Computed values

tetragonal Sr₂Pb₂ZrSnTi₂O₁₂ in I4mm, #107 by PBEsol+U (remark: doubtful: it includes the strain energy of another functional's geometry) → energy of mixing from SrPbZrTiO6 and SrPbSnTiO6 in the P4mm structure -8.966 meV/atom